crystal & symmetry & functional & splitting of the top two valence bands [eV] \\
\hline
K5AuO2Te & P4/mmm, tetragonal & r2SCAN+rVV10 & 0.00 \\